Rh4InSe8 (space group F-43m), I substituting for Se (3-fold site), 12.5% I | OFR2 | density of states N(E) averaged over approximately EF ± 0.4 eV 0.302 states/eV per atom